DFT results

harmonic transition-state theory on r2SCAN+rVV10//rev-vdW-DF2 run on the reaction Ta(N(CH3)2)5* → Ta(CH3NCH2)(N(CH3)2)4* + H* on Si-terminated TaSi2(10-12) (remark: the same calculation in rev-vdW-DF2 missed its lab check on barriers; the barrier may be too low, as DFT didn't follow the whole path) finished: log10 of the forward rate constant in s⁻¹ (200 °C) = 11.0, log10 of the forward rate constant in s⁻¹ (300 °C) = 11.5, log10 of the forward rate constant in s⁻¹ (400 °C) = 11.8, log10 of the backward rate constant in s⁻¹ (300 °C, per site at unit coverages) = 8.1, log10 of the reaction probability per collision from the gas (300 °C) = 0.0
HSE06 hybrid DFT run on baddeleyite-type HfO₂, silicon at the hafnium position finished: distance from the Si atom to its nearest neighbour, O (charge +4) = 1.67 Å, displacement of the Si atom from the lattice site (charge +4) = 0.57 Å, distance from the Si atom to its nearest neighbour, O (charge +2) = 1.64 Å, displacement of the Si atom from the lattice site (charge +2) = 0.64 Å, distance from the Si atom to its nearest neighbour, O (charge 0) = 1.64 Å, displacement of the Si atom from the lattice site (charge 0) = 0.53 Å
r2SCAN + Boltzmann transport with a constant mean free path run on K₂Mg₅Sn₃ (I4/mmm), crystal structure from r2SCAN (remark: this method missed its lab check; a component's sign depends on the scattering that is assumed; the bands' parts of the mean Hall coefficient nearly cancel, so unequal scattering could change even its sign; so anisotropic that a polycrystal's value can lie far from the mean) finished: ordinary weak-field Hall coefficient at 295 K (negative if electron-like) (field along a) = 14.5 ×10⁻¹⁰ m³/C, ordinary weak-field Hall coefficient at 295 K (negative if electron-like) (field along c) = 40.0 ×10⁻¹⁰ m³/C, ordinary weak-field Hall coefficient at 295 K (negative if electron-like) (averaged over directions) = 23.0 ×10⁻¹⁰ m³/C
PBE0-D3(BJ) run on gas-phase reaction SnCl3(NiPr2) → SnCl3(NHiPr) + propene (remark: not checked against measurements) finished: reaction enthalpy at 298 K = 74.9 kJ/mol, reaction entropy at 298 K and 1 bar = 188 J/(mol K)
transition-state theory on r2SCAN+rVV10 run on densified glassy SiO₂, one Ne atom, single-cell bottleneck in a ring containing 8 silicon and 8 oxygen atoms, center-to-nearest-atom distance 1.85 Å in the pristine glass, closest approach 2.28 Å between Ne and O (remark: not checked against measurements; the glass is a bond-switching model; uncertain by an order of magnitude or more; a real film may be far more permeable) finished: log10 of the permeability in mol/(m s Pa) (that cell's, dilute gas, 25 °C) = -28.3, log10 of the permeability in mol/(m s Pa) (that cell's, dilute gas, 200 °C) = -23.0, log10 of the permeability in mol/(m s Pa) (that cell's, dilute gas, 400 °C) = -20.3, log10 of the permeability in mol/(m s Pa) (that cell's, dilute gas, 900 °C) = -17.5
r2SCAN meta-GGA run on amorphous 1:3:6 indium-gallium-zinc oxide, Zn atom (bonded to 4 O at 1.95 to 2.13 Å), undefected host, quenched structure no. 4 (remark: such values missed their lab check; a learned potential made the glass) finished: quadrupole coupling C_Q of ⁶⁷Zn = -22.3 MHz, field-gradient asymmetry η = 0.49
DFT-LDA run on antipolar orthorhombic (Pbca) Hf0.5Zr0.5O2 with Be on 3.12% of the cation sites and compensating vacancies on 1.56% of the O sites, stress-free, one quasi-random Zr16Hf15BeO63 cell (remark: not checked against measurements) finished: shortest edge of the pseudocubic cell = 4.955 Å, middle edge of the pseudocubic cell = 5.026 Å, longest edge of the pseudocubic cell = 5.200 Å
r2SCAN+rVV10 run on polar orthorhombic (Pca21) Hf0.5Zr0.5O2 with Sc on 6.25% of the cation sites, compensating vacancies on 1.56% of the O sites and uncompensated vacancies on 3.12% of the O sites, stress-free, one quasi-random Hf15Zr15Sc2O61 cell, single domain, axis 1 the long one and 3 along the polarization as counted from fluorite finished: clamped-ion piezoelectric constant e33 = 0.59 C/m², internal-strain part of the piezoelectric constant e33 = -2.25 C/m², clamped-ion elastic constant C33 = 422 GPa